Calculated properties

CaRhO₆Cl (space group P312)
functional: GGA-PBEsol
formation energy: -0.8 eV per atom

Au₂ZnGeTe₄ (space group I-42m)
functional: GGA-PBEsol
formation energy: -0.1 eV per atom

SnCdSeTe (space group P6₃mc)
functional: MACE-MPA-0 (machine-learned potential)
remark: doubtful: it includes the strain energy of another functional's geometry
formation energy: -0.3 eV per atom

KRhSe₂ (space group P-3m1)
functional: GGA-PBEsol
formation energy: -0.7 eV per atom